## transition state of the gas-phase reaction Hf(CH3)2Cp2 + Si(OH)(OSiH3)3 → Hf(CH3)Cp2(OH) + Si(CH3)(OSiH3)3, singlet path; second reactant: a molecular model of a lone silanol; surface modeled: silica
ωB97X-D3(BJ) results
bond-forming Si···C distance: 2.41 Å
Mayer bond order (MBO) of the Si–C bond being formed: 0.35

## gaseous SiEt(OMe)3
PBE0-D3(BJ) results
distance from the central Si to the ligand C atom: 1.854 Å
distance from the central Si to the ligand O atom: 1.633 Å
IAO atomic charge at the Si center: 1.69 e
Bader charge of the central Si atom: 3.17 e

## gas-phase reaction Si(CH3)3(OCH3) + Si(CH3)(OSiH3)3 → Si(CH3)4 + Si(OCH3)(OSiH3)3, second reactant: a molecular model of a methyl; surface modeled: a low-k organosilicate
ωB97X-D3(BJ) results
new Si–C bond length in the first product: 1.88 Å
MBO(Si–C) for the new bond in the first product: 1.12
Si Hirshfeld charge (first product): 0.39 e
Si-O bond length in the second product (bond formed by the reaction): 1.62 Å
Mayer bond order (MBO) of the newly formed Si–O bond in the second product: 1.24
Hirshfeld (stockholder) charge on the reaction-centre Si of the second product: 0.60 e

## gaseous SiPh, name: phenylsilicon
ωB97X-D3(BJ) results
Si(center)–C(ligand) distance: 1.873 Å

## gaseous Si(iPr)F3, name: trifluoro(isopropyl)silane
ωB97X-D3(BJ) results
Si(center)–C(ligand) distance: 1.840 Å
Si(center)–F(ligand) distance: 1.587 Å
smallest ∠(C–Si–F): 111 °
largest carbon–silicon–fluorine bond angle: 112 °
θ(F–Si–F): 107 °

## the second transition state in the aqueous cleavage of the Si-C bond of SiF3-CH3 (a cluster model of a low-k organosilicate) by HF2⁻, 4 further explicit waters, etchant at 1 mol/L, associative path; at this point: Si-F forms and H transfer
B3LYP-D4/C-PCM results
d(Si–C) for the bond to the leaving group: 1.878 Å
magnitude of the unstable-mode frequency: 205 cm⁻¹
d(Si–F) of the forming bond: 2.253 Å
angle θ between the incipient bond and the bond to the leaving group (LG): 178 °

## gas-phase reaction Ru(chd)(CO)2 + Si(CH3)(OSiH3)3 → Ru(Si(OSiH3)3)(CH3)(chd)(CO)2, second reactant: a molecular model of a methyl; surface modeled: a low-k organosilicate; chd: 1,3-cyclohexadiene
ωB97X-D3(BJ) results
r(Si···C) in the product (cleaved bond): 2.71 Å
Mayer bond order (MBO) of the cleaved Si–C bond in the product: 0.14
product Ru-Si bond length (bond formed by the reaction): 2.35 Å
MBO of the newly formed Ru–Si bond in the product: 0.81
product Ru-C bond length (bond formed by the reaction): 2.21 Å
MBO of the newly formed Ru–C bond in the product: 0.81

## gaseous SiPh(OMe)2⁺, singlet, cation of: dimethoxo(phenyl)silicon
ωB97X-D3(BJ) results
Si(center)–C(ligand) distance: 1.789 Å
Si(center)–O(ligand) distance: 1.569 Å
C-Si-O bond angle: 118 °
θ(O–Si–O): 123 °

## gaseous SiMe3(NSi2H6), NSi2H6: disilylamido
PBE0-D3(BJ) results
distance from the central Si to the ligand C atom: 1.870 Å
distance from the central Si to the ligand N atom: 1.755 Å
IAO atomic charge at the Si center: 1.29 e
Bader charge of the central Si atom: 2.93 e

## intermediate in the aqueous cleavage of the Si-C bond of Si(OH)2F-CH2SiH3 (a cluster model of SiC or SiCO) by water, 3 further explicit waters, in pure water, associative path; at this point: adduct
B3LYP-D4/C-PCM results
d(Si–C) for the bond to the leaving group: 1.881 Å

## first transition state in the aqueous cleavage of the Si-C bond of SiF3-CH3 (a cluster model of a low-k organosilicate) by OH⁻, 3 further explicit waters, etchant at 1 mol/L, associative path; at this point: Si-O forms and H transfer
B3LYP-D4/C-PCM results
d(Si–C) for the bond to the leaving group: 1.820 Å
magnitude of the unstable-mode frequency: 42 cm⁻¹
d(Si–O) of the forming bond: 2.952 Å
angle θ between the incipient bond and the bond to the leaving group (LG): 80 °

## the first transition state in the aqueous cleavage of the Si-C bond of Si(OH)3-CH3 (a cluster model of a low-k organosilicate) by OH⁻ with N(CH3)4⁺, 3 further explicit waters, etchant at 1 mol/L, its parts already together, associative path; at this point: Si-O forms
B3LYP-D4/C-PCM results
d(Si–C) for the bond to the leaving group: 1.866 Å
magnitude of the unstable-mode frequency: 187 cm⁻¹
d(Si–O) of the forming bond: 2.336 Å
angle θ between the incipient bond and the bond to the leaving group (LG): 83 °